LuB2C2 [P4/mbm], r2SCAN-relaxed structure / PBEsol / Sharvin conductance per unit area through the (001) plane: 0.554 ×10¹⁵ S/m² / Sharvin conductance per unit area through the (100) plane: 0.491 ×10¹⁵ S/m² / Sharvin conductance per unit area through the (110) plane: 0.494 ×10¹⁵ S/m² / Sharvin conductance per unit area through the (101) plane: 0.509 ×10¹⁵ S/m² / Sharvin conductance per unit area through the (111) plane: 0.506 ×10¹⁵ S/m²